First-principles data

At the GLLB-SC level, Li2CdSiSe4 (I-4, No. 82) (remark: doubtful) shows a directional harmonic mean hole mass ⟨1/mh*⟩⁻¹ of 1.014 m₀.

According to rVV10, PbZrO3 (lead zirconate) (P4mm, No. 99) (+3.6% isotropic strain within the (100) plane) (remark: doubtful) has a directional harmonic mean hole mass ⟨1/mh*⟩⁻¹ of 0.617 m₀.

At the rSCAN level, HfGeO4 (C2/m) shows a directional harmonic mean hole mass ⟨1/mh*⟩⁻¹ of 2.342 m₀.

According to LDA, LaYSc2O6 (P-3m1) (+3% biaxial strain in the (10-10) plane, other dimensions held) has a directional harmonic mean hole mass ⟨1/mh*⟩⁻¹ of 1.512 m₀.

At the PBE level, Sc5GaN6 (C2/m, No. 12) (shear strain of +4.5% between the [001] and [010] directions) (remark: doubtful: the gap is so narrow that the bands may be inverted) shows a directional harmonic mean hole mass ⟨1/mh*⟩⁻¹ of 0.369 m₀.

According to PBE, MgSc2ZrO6 (P2_1/c, No. 14) has a directional harmonic mean hole mass ⟨1/mh*⟩⁻¹ of 1.023 m₀.

At the optB88-vdW level, YIn2N3 (P-3m1, No. 164) (remark: doubtful) shows a directional harmonic mean hole mass ⟨1/mh*⟩⁻¹ of 0.675 m₀.

According to PBE, Mg2Zn3O5 (Cm) (-1.5% biaxial strain in the (001) plane, other dimensions held) (remark: doubtful) has a directional harmonic mean hole mass ⟨1/mh*⟩⁻¹ of 0.745 m₀.

At the GLLB-SC level, Ga2B2N3As (Pmm2) (at 4 GPa) (remark: doubtful) shows a directional harmonic mean hole mass ⟨1/mh*⟩⁻¹ of 0.405 m₀.

At the LDA level, Ga3Al2P4As (Cm) (+2% uniaxial strain along [001]) shows a directional harmonic mean hole mass ⟨1/mh*⟩⁻¹ of 0.233 m₀.

According to GLLB-SC, Zn5Ge3O8 (Cm, No. 8) (at a pressure of 1 GPa) (remark: doubtful) has a directional harmonic mean hole mass ⟨1/mh*⟩⁻¹ of 2.240 m₀.

According to LDA, RbKTe3 (Cmc2_1, No. 36) has a directional harmonic mean hole mass ⟨1/mh*⟩⁻¹ of 0.814 m₀.